DFT results

With r²SCAN, we obtain for a vacant O lattice site in bixbyite indium oxide (Ia-3) (charge +2) (remark: a lower structure may have been missed; this charge state may not be the stable one) a distance from the vacancy to the nearest In atom of 2.32 angstrom, a radial distance r from the vacancy to the 2nd to 3rd nearest of its neighbouring In atoms of 2.39 angstrom, a distance from the vacancy site to the 4th closest In atom of 2.48 angstrom, a distance from the vacancy to the nearest O atom of 2.56 angstrom, a separation between the vacant lattice site and the 2nd closest neighboring oxygen atom of 2.63 angstrom and a distance from the vacancy to the 3rd nearest O atom of 2.66 angstrom.

Calculations on 3C-SiC (F-43m) with As on 3.7% of the C sites (1.8×10²¹ cm⁻³) (periodic array of neutral dopants, at the undoped r2SCAN lattice) with r²SCAN (remark: not checked against measurements) yield a spin–orbit coupling (SOC) contribution to the Fermi level position above the conduction band bottom for rigid-band filling of the pure host to the same electron density of 0.000 eV.

Calculations on the dissociation of adsorbed CH₃N(CH₂)CH₃ into adsorbed CH₃N(CH)CH₃ and H on Ru(0001) with optB88-vdW//rev-vdW-DF2 (remark: not checked against measurements) yield a ΔEr (each adsorbed species calculated separately) of -0.21 eV.

Calculations on a freestanding 0.79-nm-diameter nanowire oriented along the [0001] direction of palladium silicide (P-62m) (12 atoms per repeat, as Pd8Si4, 300 K, current along the wire) with r²SCAN (remark: not checked against measurements; very sensitive to the Fermi level) yield a ballistic conductance Gb of 2.83 G₀, a specific ballistic conductance Gb/A of 0.452 ×10¹⁵ S/m², a ballistic conductance per area normalized to the bulk value of 0.964 and a CRTA conductivity divided by the bulk value at identical τ of 0.452.

With RPBE on r2SCAN geometries, we obtain for Ti_i in amorphous TiSi (relaxed from the largest voids, mean over sites) (remark: the same calculation in r2SCAN missed its lab check; a learned potential made the glass; single hops understate the barrier to diffusion) a minimum single-hop barrier of 1.25 eV and an insertion energy at the transition state of the easiest hop, with respect to bulk Ti of 1.09 eV.

Calculations on the (100) facet of Rh₂Si (Pnma) (outer planes as cut: Si/Si/Rh/Rh at depths of 0.0/0.3/0.7/1.4 Å, axes: 5.5 × 3.9 × 7.4 Å) with RPBE//rev-vdW-DF2 (remark: not checked against measurements) yield a work function Φ of 4.6 eV.

Calculations on substitutional Cu on the Ru site in amorphous Ru₇₂B₂₈ (mean over sites) with RPBE on r2SCAN geometries (remark: not checked against measurements; a learned potential made the glass; some hops differ from the host atom's; sites were chosen for an easy hop of the host's atom) yield a solute–vacancy binding energy for an adjacent Ru vacancy (positive = attraction) of 0.06 eV.

With PBE0-D3(BJ) on r2SCAN+rVV10 geometries, we obtain for the reaction Si-H + HF → Si-F + H2 of one molecule with one Si-H bond in hydrogenated amorphous silicon, with 10% H (modelled as H12Si108) (at one 1.49 Å bond picked for a low transition state, with the attacked Si bonded to H at 1.49, H at 1.49, Si at 2.30 and Si at 2.30 Å, and the leaving H to Si at 1.49 Å, the 1st of 2 such) (remark: a learned potential made the glass) a calculated band gap at Γ of the host cell before the molecule is added of 2.33 eV, a calculated Γ–Γ gap of the periodic cell at the reactant-complex geometry of 2.33 eV and a calculated Eg(Γ) of the product cell of 2.32 eV.

With r2SCAN+rVV10, we obtain for charge-compensated La/Al co-doped polar orthorhombic HfO₂ (Pca2_1) with La on 6.25% and Al on 6.25% of cation sites and vacancies on 3.12% of O sites (stress-free, one quasi-random Hf28La2Al2O62 cell, single domain, axis 1 the long one and 3 along the polarization as counted from fluorite) (remark: not checked against measurements; the polar phase is strongly distorted) a piezoelectric tensor component e33 of -1.52 C/m², a piezoelectric tensor component e31 of -1.10 C/m², a piezoelectric tensor component e32 of -1.73 C/m², a piezoelectric tensor component e15 of -0.15 C/m² and a piezoelectric tensor component e24 of 0.73 C/m².

With PBEsol + Landauer transport, we obtain for Ta at a symmetric tilt GB (Σ11, GB plane (113), rotation axis [1-10]) in Mo (bcc) (substituting for Mo, 1.01 solute atoms per nm²) (remark: the same calculation in r2SCAN missed its lab check on pure metals' clean boundaries; may not be converged) a segregation-induced change in GB specific resistance of -0.008 fΩ m², a Sharvin-corrected specific resistance of 0.808 fΩ m², a mean probability of electron backscattering at the interface of 50.5 % and a G/A (Landauer) of 0.6242 ×10¹⁵ S/m².

Calculations on regular O atom near the a-Al₂O₃/a-InGa₃Zn₂O₈ interface (0.7 Å into the amorphous Al2O3 from interface 1, total charge +1, reaction: O-H → H on another O, sought towards the channel's middle) with r²SCAN (remark: one path at one site in one model; the reactants have a lower arrangement; not checked against measurements) yield an ETS − EIS of 0.34 eV and a ΔE_rxn of -1.15 eV.

With r2SCAN-D4/SMD//B3LYP-D4, we obtain for the breaking of the Ge-Si bond in a cluster model of SiGe, GeH₂(OH)-SiH₃, on reaction with F⁻ in the aqueous phase (3 further explicit waters, etchant at 1 mol/L, associative path) (remark: this method missed its lab check) a free energy of the pre-reaction complex with respect to the isolated reactants at 25 °C of 22.1 kJ/mol, a Gibbs free energy at 25 °C of adduct intermediate Int1 referenced to the infinitely separated reactants of 40.6 kJ/mol, a G_rel of intermediate 2 after bond scission and attachment of a new group to the center (25 °C, reference: separated reactants) of 124.3 kJ/mol, an INT3 free energy at 25 °C referenced to infinitely separated reactants (after bond scission, with a new group on the reaction center) of 126.2 kJ/mol, a fourth transition-state free energy with respect to infinitely separated reactants (hydrogen transfer, 25 °C) of 122.8 kJ/mol and a free energy of the product complex with respect to the isolated reactants at 25 °C of 18.8 kJ/mol.

With transition-state theory on r2SCAN+rVV10, we obtain for one CO2 molecule in amorphous Si₄₂C₁₀O₆₄ cell representing H-free SiOC with 9 at.% C (at one cell's bottleneck, in a ring of 6 Si, 2 C and 4 O atoms, centred 1.61 Å from the nearest atom of the undisturbed glass, closest contact O to O 2.32 Å) (remark: not checked against measurements; the glass is a bond-switching model; for the intact gas, which may also react with the glass; uncertain by an order of magnitude or more; a real film may be far more permeable) a log10 of that cell's dilute-gas permeability in mol/(m s Pa) at 200 °C of -48.3, a log10 of that cell's dilute-gas permeability in mol/(m s Pa) at 400 °C of -38.8 and a log10 of that cell's dilute-gas permeability in mol/(m s Pa) at 900 °C of -29.1.

With r²SCAN, we obtain for a Ga atom (neighbours O at 1.86, 1.88, 1.95 and 2.02 Å; H at 1.74 Å; nearest metal Ga at 2.86 Å; 1.63 Å from the defect) at an O vacancy holding two H (charge +2; as one H on metal and a hydroxyl; the missing O was bonded to 3 Ga; nearest metals Ga at 1.6 Å, Ga at 2.0 Å, Ga at 2.7 Å, Ga at 3.4 Å and Ga at 3.4 Å) in amorphous Ga-Zn-O with Ga:Zn = 2:1 (remark: such values missed their lab check; a learned potential made the glass; includes a lasting rearrangement of the glass) a ⁷¹Ga C_Q of 23.9 MHz and an asymmetry parameter η of the electric field gradient tensor of 0.30.

Calculations on a Zn atom (bonded to 4 O at 1.92 to 2.15 Å) in a-In–Ga–Zn–O with cation ratio In:Ga:Zn = 1:1:2 (defect-free, quenched sample 5) with r2SCAN with semicore states (remark: such values missed their lab check; a learned potential made the glass) yield a zinc-67 quadrupolar coupling C_Q of -23.0 MHz.

Calculations on Mn at the symmetric Σ9 (114)[1-10] tilt GB in Cu (fcc) (substituting for Cu, 0.92 solute atoms per nm²) with r²SCAN (remark: a lower structure may exist) yield a minimum Mn-Cu distance of 2.57 angstrom and an additional expansion perpendicular to the boundary plane vs. the clean boundary of 0.04 angstrom.

Calculations on B on Ga's site next to O on As's site in zinc-blende GaAs (F-43m) (charge +1, atom: O with 1 B at 1.32 Å and 1 Ga at 1.99 Å, part of the defect) with r2SCAN ΔSCF (remark: such values missed their lab check; one k-point can split like atoms by about 0.3 eV) yield an O 1s BE shift referenced to the oxygen-on-arsenic defect with charge +1 of 0.33 eV, an initial-state term of ΔEB(O 1s) (reference: O on the As site, defect charge +1) of -0.47 eV and an O 1s XPS shift due to final-state effects (referenced to oxygen substituting for arsenic in the +1 charge state) of 0.80 eV.

With LAK on r2SCAN geometries, we obtain for an O atom (bonded to 3 Ga at 1.86 to 1.93 Å) in Ga₂O₃ in the amorphous phase (defect-free, quenched sample 1) (remark: such values missed their lab check; a learned potential made the glass) a ¹⁷O NMR quadrupolar coupling parameter C_Q of 5.72 MHz.

Calculations on the reaction iPr-dad* → CH3CH(CH3)NCHCH* + CH3CH(CH3)N* on Si-terminated NiSi2(111) (iPr-dad: 1,4-diisopropyl-1,4-diazabutadiene) with optB88-vdW//rev-vdW-DF2 (remark: the same calculation in rev-vdW-DF2 missed its lab check) yield an activation energy from the adsorbed reactant of 1.46 eV and an ETS relative to the gas-phase reactant of -1.38 eV.

Calculations on the reaction O-H* + MoO2Br2 → O-MoO2Br* + HBr at a full inhibitor layer of acetic acid (bound by AcOH + OH* → C2H3O2* + H2O; 5.4 per nm²) on a-Al₂O₃ (7.2 OH/nm²) (1.11 nm² cell, gas at 10 Pa) with transition-state theory on r2SCAN+rVV10 (remark: not checked against measurements; one patch of a glass that a learned potential made; the reference layer relaxed to a lower form; the slab has a lower form; with estimated vibrations) yield a common logarithm of the net per-site reaction rate in s⁻¹ at 250 °C, competition from other reactions ignored of -8.3, a common logarithm of the net per-site reaction rate in s⁻¹ at 400 °C, competition from other reactions ignored of -6.6 and a common logarithm of the net per-site reaction rate in s⁻¹ at 550 °C, competition from other reactions ignored of -5.5.

Calculations on S-doped InP (F-43m, 6.1×10²⁰ cm⁻³, 3.12% of P sites substituted) (periodic array of neutral dopants, at the undoped r2SCAN+rVV10 lattice, no spin-orbit coupling) with TASK on r2SCAN geometries (remark: the same calculation in HSE06 missed its lab check) yield a calculated bandgap shift of the undoped host with the same number of added electrons and a uniform compensating background of -0.022 eV.

With LDA, we obtain for polar orthorhombic (Pca21) Hf0.5Zr0.5O2 with Al on 12.5% of the cation sites and Ta on 12.5% of the cation sites (stress-free, one quasi-random Hf12Zr12Al4Ta4O64 cell, single domain, axis 1 the long one and 3 along the polarization as counted from fluorite) (remark: not checked against measurements; functionals disagree widely) a piezoelectric tensor component e33 of -1.50 C/m².

Calculations on Cl on C's site next to interstitial F in 4H-SiC (P63mc) (4H polytype, charge 0, on the C site with 4 Si at 1.88 to 1.90 Å) with r²SCAN (remark: such values missed their lab check; the frozen core may make Si's shifts 10 to 20% too large) yield a Si 2p XPS binding energy shift from the pristine host (initial-state approximation, one atom 1.8 Å away from the defect center) of 1.13 eV, a Si 2p XPS binding energy shift from the pristine host (initial-state approximation, one atom 2.2 Å away from the defect center) of 0.90 eV, a Si 2p XPS binding energy shift from the pristine host (initial-state approximation, one atom 2.6 Å away from the defect center) of -0.63 eV, an initial-state Si 2p BE shift vs. pristine bulk (one atom at 2.9 Å from the defect center, lower-valued of 2 distinct environments there) of 0.17 eV, an initial-state Si 2p core-level shift (CLS, binding-energy scale) from pristine bulk for one atom in the shell 2.9 Å from the defect center, higher in value of the shell's 2 site classes of 0.30 eV and an initial-state Si 2p BE shift vs. pristine bulk (one atom at 3.1 Å from the defect center, lower-valued of 2 distinct environments there) of 0.04 eV.

Calculations on an O atom (bonded to 2 In and 1 Zn; 2.33 Å from the defect) at an O vacancy (charge 0; the missing O was bonded to 2 In, 1 Ga and 1 Zn; nearest metals In at 1.6 Å, In at 2.0 Å, Zn at 2.5 Å, Ga at 2.8 Å and Zn at 3.6 Å) in a-In–Ga–Zn–O with cation ratio In:Ga:Zn = 5:1:3 with r²SCAN (remark: such values missed their lab check; a learned potential made the glass; the sign means little, as η is near 1) yield a ¹⁷O NMR quadrupolar coupling parameter C_Q of 3.08 MHz and an asymmetry parameter η of the electric field gradient tensor of 0.90.